DFT-r2SCAN run on a-InZnO (In:Zn = 1:5), Zn atom (bonded to 4 O; 2.72 Å from the defect) at interstitial H (charge -1; as H on metal; nearest metals Zn at 1.7 Å, Zn at 1.8 Å, Zn at 2.2 Å, Zn at 2.7 Å and Zn at 2.7 Å) (remark: not checked against measurements; a learned potential made the glass; usually not the lowest form at this charge; without the cell's charged background, about 0.2 eV higher per unit of positive charge; with the core hole its sign may differ) finished: ΔEB(Zn 1s, initial state) with respect to the pristine-film Zn average = 0.55 eV, initial-state chemical shift of the Zn 1s XPS binding energy from the same atom's defect-free value = -0.03 eV
ωB97X-D3(BJ) run on gaseous Ir(OOH)(CO)3 finished: electric dipole magnitude = 1.00 D
DD-r²SCAN run on B1 MgO, cobalt dopant on a magnesium site, total spin moment of 0 μB in the +1 charge state and 1 μB in the 0 charge state, with a metastable structure in the 0 charge state (remark: the spin is unsure; a lower electronic state was found) finished: (+/0) charge transition level above the VBM = 2.96 eV, (+/0) charge transition level below the CBM = 5.66 eV
r²SCAN+rVV10 run on a single Mn adatom on monolayer WSe2 under 1.5% of biaxial tension (remark: this method missed its lab check on barriers) finished: lowest hopping diffusion barrier = 0.174 eV
DFT-HSE06 run on an O vacancy with added 2 H near the interface of SiO2 on the polar faces of GaN, 2.5 Å into the amorphous SiO2 from interface 1, the Ga face, (0001), of GaN against SiO2 (remark: one site in one model; the defect moves or rebonds away from this site; the passivant doesn't stay bonded at the defect; not checked against measurements) finished: binding energy (positive if bound) relative to 2 separate atoms of interstitial H 3.9 Å into the amorphous SiO2 (Fermi level at the VBM of GaN) = -1.88 eV
DFT-PBEsol run on rutile TiO2 with 2 Sc for Ti and 1 O vacancy in 8 formula units, lowest arrangement found, (110) film clamped to the lattice of RuO2, space group Imm2 (remark: not checked against measurements; for one orientation of the dopants; the film keeps a shear from its dopants' order) finished: imposed in-plane lattice strain via the basal cell edge (+ = tensile) = -3.88 %, in-plane strain εc imposed through lattice constant c (tensile > 0) = 1.66 %
B2GP-PLYP-D3(BJ)//ωB97X-D3(BJ) run on gaseous Sc(NEtMe)2(OH), name: bis(ethylmethylamido)(hydroxo)scandium (remark: not checked against measurements) finished: VIE = 7.60 eV, adiabatic ionisation potential (AIP) for forming the rearranged cation = 6.81 eV, adiabatic electron affinity = 0.22 eV, negative-ion vertical detachment energy = 0.57 eV
DFT-PBEsol run on SiO2(101) (α-cristobalite, 4.9 single silanols/nm²), band of the rock of CH3 bonded to two Al (mixed with the Si-O stretch of OH bonded to Al and Si; the higher in wavenumber of 2 such; one mode per cell) at the reacting site after the step O-SiMe3* + Al2Me6 → O-Al2Me5* + SiMe4 (earlier: SiMe3(NMe2) binds at O-H and loses NMe2 as HNMe2), slab model with a cell area of 1.6 nm² (remark: not checked against measurements; the product may have lower forms; rough, from few k-points) finished: in-plane infrared intensity Ix + Iy per cell = 59 km/mol
harmonic transition-state theory on RPBE//rev-vdW-DF2 run on reaction Mo(N(CH3)2)2* → Mo(N(CH3)2)* + N(CH3)2* on Mo/Si-terminated tetragonal MoSi2(110) finished: log10 of the rate constant of the forward reaction in s⁻¹ at 200 °C = -3.3, log10 of the rate constant of the forward reaction in s⁻¹ at 300 °C = -0.5, log10 of the rate constant of the forward reaction in s⁻¹ at 400 °C = 1.5, log10(k_rev/s⁻¹) at 300 °C, per site at unit coverages = 1.1
r²SCAN+rVV10 run on SiHMe3 adsorbed on Si(111), with one CH3 on each top Si atom, molecular adsorbate, areal density 0.87 nm⁻² finished: net Bader charge of the adsorbate = 0.00 e, adsorbate-induced shift of the vacuum level = 0.18 eV
DFT (LDA) run on polar orthorhombic (Pca21) ZrO2 with Mg on 3.12% of the cation sites, compensating vacancies on 1.56% of the O sites and uncompensated vacancies on 3.12% of the O sites, stress-free, one quasi-random Zr31MgO61 cell, single domain, axis 1 the long one and 3 along the polarization as counted from fluorite (remark: not checked against measurements) finished: d31 piezoelectric coefficient = 1.9 pm/V, d32 piezoelectric coefficient = -2.5 pm/V, d15 piezoelectric coefficient = 0.9 pm/V, d24 piezoelectric coefficient = 13.7 pm/V
LAK on r²SCAN geometries run on a-GaZnO (Ga:Zn = 2:1), Zn atom (bonded to 3 O; to 4 O without the defect; 2.70 Å from the defect) at an O vacancy with one H 2.0 Å away (charge -1; as H on metal; the missing O was bonded to 2 Ga and 2 Zn; the metals nearest to the vacant site are Ga at 1.5 Å, Zn at 1.6 Å, Ga at 2.0 Å, Zn at 2.7 Å and Zn at 2.8 Å) (remark: such values missed their lab check; a learned potential made the glass; metals trap two of the electrons) finished: ⁶⁷Zn NMR quadrupolar coupling parameter C_Q = 56.2 MHz
HSE06-D3//r²SCAN+rVV10 run on Si2H6 adsorption on clean P4_2/mnm TiO2(110), coverage 0.87 per nm², reacted: split into 2 × SiH3 (on O), 1 Si-Si bond opened (remark: not checked against measurements; electrons probably enter the slab's conduction band, so it's sensitive to the cell and method; depends on the slab's thickness; other products may be lower) finished: reactive adsorption energy E_ads vs. gas-phase adsorbate (more negative = stronger binding) = -2.20 eV
DFT-HSE06 run on 3C-SiC (F-43m), Au on Si's site, 3C polytype, charge 0, spin 3/2, about Td symmetry, nucleus: C with 3 Si at 1.85 Å and 1 Au at 2.12 Å, 2.12 Å from the atom with the most spin, mean of 4 alike finished: ¹³C Fermi contact term a = 12.1 MHz, b(¹³C) (where A∥ = a + 2b) = 10.8 MHz, spin-up minus spin-down electron count in the atom's Voronoi cell = 0.396 electrons, s-orbital spin population in the atom's PAW sphere = 0.012 electrons, spin-up minus spin-down p occupation in the atom's PAW sphere = 0.210 electrons
ωB97M-V/SMD//B3LYP-D4 run on the aqueous oxidation of the Si-H bond of SiH(SiH3)2-H (a cluster model of silicon) by H2O2 with HF, 3 further explicit waters, etchant at 1 mol/L, its parts already together, one-step oxidation (remark: this method missed its lab check; the change with temperature is unreliable) finished: maximum Gibbs energy rise from the reactants or any minimum to a later transition state at 80 °C = 155.2 kJ mol⁻¹, decadic logarithm of the Eyring–Polanyi rate per bond in s⁻¹ at 80 °C with the pre-formed etchant complex at 1 mol dm⁻³ = -10.1
DFT-HSE06 run on baddeleyite-type HfO2, rhodium dopant on a hafnium site, charge +2, spin 3/2, about C1 symmetry, nucleus: O with 1 Rh at 2.13 Å and 3 Hf at 2.20 to 2.45 Å, 2.13 Å from the atom with the most spin (remark: a lower, rearranged state exists) finished: smallest-magnitude principal value of the ¹⁷O hyperfine tensor = -0.32 MHz, ¹⁷O A-tensor eigenvalue of intermediate magnitude = -4.67 MHz, ¹⁷O HFC principal value Aii (greatest in magnitude) = -9.34 MHz, core-polarization contribution to the ¹⁷O isotropic hyperfine coupling constant = 3.00 MHz
r²SCAN-D4/SMD//B3LYP-D4 run on H3PO4-assisted hydrolysis of the Si–N bond in the SiCN cluster model Si(OH)3-NHSi(CH3)3 in aqueous solution, extra explicit waters: 3, etchant: 1 M, mechanism: associative (remark: this method missed its lab check; the change with temperature is unreliable; ωB97M-V's Si-N barriers are far below those from measured etch rates) finished: log10 of the reaction rate per bond in 1/s from the Eyring equation at 80 °C with 1 M etchant = 7.5, log10 of the reaction rate per bond in 1/s from the Eyring equation at 160 °C with 1 M etchant = 6.6
LAK on r²SCAN+rVV10 geometries run on 2H-MoS2 (P63/mmc) with Re on 3.12% of the Mo sites (5.8×10²⁰ cm⁻³), bulk layered crystal, periodic array of neutral dopants, at the undoped r2SCAN+rVV10 lattice, no spin-orbit coupling (remark: not checked against measurements) finished: doping-induced shift of the lowest sublevel of the split conduction band edge (majority spin) = -0.063 eV, spectral weight of the lowest majority-spin level of the split conduction band minimum = 58 %, doping-induced shift of the second-lowest sublevel of the split conduction band edge (majority spin) = -0.014 eV, majority-spin weight of the second-lowest level split from the CBM = 35 %
rev-vdW-DF2 run on AlH(CH3) on Me-amd-precovered Al/Ni-terminated NiAl(110) (3.0 Me-amd/nm²), 1.64 nm² cell, Me-amd: N,N'-dimethylacetamidinate (remark: this method missed its lab check on clean surfaces) finished: ΔE_form with Al(s) and CH4(g) as reference states = -0.41 eV
DFT-HSE06 run on C-type Y2O3, silicon interstitial, most stable configuration on the diffusion path (remark: a rival form or path lies close; not checked against measurements) finished: relaxation volume in charge state 0 = 16.2 Å³
B3LYP-D4/C-PCM run on aqueous-phase oxidation of SiH(SiH3)2-SiH3 (a model cluster for silicon) by HO2⁻ at the Si-Si bond, explicit solvation by 2 extra waters, 1 molar etchant, oxidation in more than one elementary step (remark: this method missed its lab check) finished: G(top) − G(bottom) at 25 °C for the two points that set the ωB97M-V barrier = 60.6 kJ mol⁻¹
LC-ωPBE-D3(BJ)/SMD//B3LYP-D4 run on reaction of SiH2(OH)–GeH3 (model compound for SiGe) with HF and the H3O⁺ ion that cleaves the Si–Ge linkage in water, associative mechanism, 3 additional explicit waters, preformed etchant complex at 1 mol/L (remark: this method missed its lab check; the change with temperature is unreliable; ωB97M-V's barriers for Ge and SiGe are far above those from measured etch rates) finished: decadic logarithm of the Eyring–Polanyi rate per bond in s⁻¹ at 80 °C with the pre-formed etchant complex at 1 mol dm⁻³ = -3.8
DFT-HSE06 run on ordered Hf0.5Zr0.5O2 (Pc, no. 7), nitrogen dopant on an oxygen site, at an O site coordinated by 2 Hf and 2 Zr (mean distance 2.19 Å), magnetic moment 1 μB in charge state 0 and 0 μB in charge state -1, metastable configuration in charge state 0 (remark: one charge is never the lowest (negative U); such values missed their lab check) finished: emission bandwidth at 0 K for electron capture by a center of charge 0 = 0.54 eV
r²SCAN+rVV10 run on bare amorphous Al2O3, etch step CF3I(g) → CF3 (on 1 O) + I (on 1 Al), with the surface's O-Al and O-Al formed, and O-Al parted (CF3I breaking its C-I bond), 1.11 nm² cell (remark: not checked against measurements; one patch of a glass that a learned potential made) finished: reaction barrier measured from the adsorbed initial state = 1.30 eV, saddle-point energy relative to the separated-reactant asymptote = 0.72 eV, backward barrier = 2.58 eV
DFT-r2SCAN run on Ta solute at a Σ27 [1-10](115) symmetric tilt GB in FCC Cu, solute swapped for a Cu atom 2.6 Å from the plane of the boundary, one per 1.00 nm² of boundary area (remark: this method missed its lab check) finished: segregation energy from substitutional solution in bulk copper (negative when the solute is bound) = -0.04 eV
r²SCAN-D4/SMD//B3LYP-D4 run on wet-etch step in which aqueous HF cleaves the Si-Si bond of the SiF3-Si(SiH3)(GeH3)2 cluster representing SiGe, extra explicit waters: 3, etchant: 1 M, mechanism: associative (remark: this method missed its lab check; the change with temperature is unreliable; B3LYP-D4 and ωB97M-V disagree, so the saddle may be misplaced; a lower path may exist) finished: log10 of the reaction rate per bond in 1/s from the Eyring equation at 80 °C with 1 M etchant = 0.1
TASK on r²SCAN geometries run on crystalline InAlP2 (P-4m2) with 6.8×10²⁰ cm⁻³ of Be impurities at 6.25% In-site occupancy, non-SOC calculation, ordered alloy host at its undoped r2SCAN lattice constants, periodic neutral impurity array (remark: the same calculation in HSE06 missed its lab check) finished: optical hole mass with EF shifted rigidly in the undoped host bands to give the same hole count = 0.646 m_0, unscreened plasma frequency ħω_p (rigid-band model of the undoped host, same hole density) = 1.21 eV
G0W0@ωB97X-D3(BJ)//ωB97X-D3(BJ) run on gaseous SiF3(OtBu), name: (tert-butoxy)trifluorosilane finished: electron binding energy of occupied level 1, numbered downward from the highest with degenerate levels taken together = 11.6 eV, electron binding energy of occupied level 2, numbered downward from the highest with degenerate levels taken together = 11.9 eV, electron binding energy of occupied level 3, numbered downward from the highest with degenerate levels taken together = 13.4 eV, electron binding energy of occupied level 4, numbered downward from the highest with degenerate levels taken together = 13.7 eV, electron binding energy of occupied level 5, numbered downward from the highest with degenerate levels taken together = 14.1 eV, electron binding energy of occupied level 6, numbered downward from the highest with degenerate levels taken together = 14.7 eV
ωB97X-D3(BJ) run on the gas-phase ligand exchange TiH2Cl2 + AlH3 → TiH3Cl + AlH2Cl finished: Ti–Cl bond distance (reacting bond, first reactant) = 2.16 Å, Mayer's bond order for the reacting titanium-chlorine bond in the first-listed reactant = 1.14, atomic charge of Ti in the first reactant from Hirshfeld population analysis = 0.48 e, length of the reacting Al–H bond in the second reactant = 1.59 Å, Mayer's bond order for the reacting aluminum-hydrogen bond in the second-listed reactant = 0.95, Al Hirshfeld charge (reactant 2) = 0.49 e
DFT (LDA) run on NaCl-type Zn0.67Mg0.33O with La on 8.33% of cation sites, compensated by 4.17% cation-site vacancies, zero pressure, one Zn26Mg16La4O48 SQS (remark: not checked against measurements) finished: unit-cell edge length a = 4.303 Å
r²SCAN on HSE06 geometries run on wurtzite GaN, technetium dopant on a gallium site, charge +1, spin 1/2, about Cs symmetry, nucleus: Ga with 4 N at 1.94 to 1.97 Å, 3.28 Å from the atom with the most spin, mean of 2 alike (remark: the isotropic part lacks core polarization; in a test radical the isotropic part was over 25% off the all-electron value) finished: isotropic hyperfine parameter a(⁶⁹Ga) = 1.57 MHz, Ga-69 dipolar hyperfine constant A_dip (A∥ = A_iso + 2A_dip) = 1.60 MHz
HSE06 at r²SCAN's lattice run on wurtzite ZnO, pair made of a gallium dopant on a zinc site and a nitrogen dopant on an oxygen site, charge 0, Cs symmetry, local vibrational mode: the 2nd highest of 4 (remark: its lab check passed, but had no case like this; may lie within the host's longitudinal optical band) finished: harmonic vibrational frequency = 622 1/cm